Calculations on Pd2InAs (space group P2_1/c) with r²SCAN yield a compression modulus of 116 GPa. Calculations on Rb2CdGeTe4 (space group I-42m) with r²SCAN+rVV10 with the gap of HSE06, with independent particles yield a maximum principal long-wavelength index of refraction of 2.77 and a WDD single-effective-oscillator energy Eo of 4.2 eV. Calculations on the (0 0 1) surface of silicon monoselenide (SiSe) (space group Pnma) with r²SCAN+rVV10 yield a specific surface energy of 0.14 J m-2. Calculations on KInO2 (space group R-3m) (gap: own, wavelength: 589, thickness: 500) with r²SCAN yield a computed absorption onset offset E_onset − Eg of 0.41 eV, a computed Kane energy at the minimum direct band gap of 0.00 eV, a refractive index at 589 nm of 1.91 and a birefringence at a wavelength of 589 nm of 0.081.